{"compound": "Ta2AsP", "space_group": "Imm2", "system": "(010) surface, 10.2 Å film", "method": "DFT (PBE)", "density of states within about 0.2 eV of the Fermi energy [states/eV per atom]": 0.504}
{"compound": "TaNb", "system": "(010) film, about 14 Å thick ({110} on the underlying cubic axes)", "method": "LDA (VWN)", "density of states within about 0.2 eV of the Fermi energy [states/eV per atom]": 1.300}
{"compound": "CuSe (copper(II) selenide)", "system": "(110)-cut slab, around 8 Å in thickness", "method": "DFT (PBEsol)", "density of states within about 0.2 eV of the Fermi energy [states/eV per atom]": 0.864}
{"compound": "Nb4CN", "space_group": "No. 11", "system": "(010) surface plane, thickness t = 7.8 Å", "method": "r2SCAN meta-GGA", "density of states within about 0.2 eV of the Fermi energy [states/eV per atom]": 0.721}
{"compound": "FeB-type hafnium monosilicide", "system": "(100) surface plane, thickness t = 6.8 Å", "method": "DFT (PBE)", "density of states within about 0.2 eV of the Fermi energy [states/eV per atom]": 0.463}
{"compound": "Li2ZnSi3", "space_group": "No. 156", "system": "(11-20) surface plane, thickness t = 6.1 Å", "method": "DFT (PBE)", "density of states within about 0.2 eV of the Fermi energy [states/eV per atom]": 0.366}
{"compound": "PdSn", "space_group": "No. 62", "system": "(001) surface plane, thickness t = 9.4 Å", "method": "r2SCAN+SOC", "density of states within about 0.2 eV of the Fermi energy [states/eV per atom]": 0.506}
{"compound": "PtNiSi2", "space_group": "No. 26", "system": "(010) surface plane, thickness t = 5.9 Å", "method": "r2SCAN+rVV10+SOC", "density of states within about 0.2 eV of the Fermi energy [states/eV per atom]": 0.612}
{"compound": "Ti2RuAl", "space_group": "P4/mmm", "system": "(110) surface, 8.8 Å film", "method": "DFT (PBE)", "density of states within about 0.2 eV of the Fermi energy [states/eV per atom]": 0.893}
{"compound": "AgCu2", "space_group": "No. 164", "system": "(11-20) surface plane, thickness t = 6.7 Å", "method": "r2SCAN meta-GGA", "density of states within about 0.2 eV of the Fermi energy [states/eV per atom]": 0.292}
{"compound": "CoNiGeSi", "system": "(001) film, about 9 Å thick (on the ordered crystal's own axes), with Ru for the outermost Co", "method": "DFT (PBE)", "density of states within about 0.2 eV of the Fermi energy [states/eV per atom]": 0.421}
{"compound": "ordered PdGe0.5Si0.5", "space_group": "No. 26", "system": "(010) surface plane, thickness t = 12.3 Å", "method": "DFT (PBE)", "density of states within about 0.2 eV of the Fermi energy [states/eV per atom]": 0.458}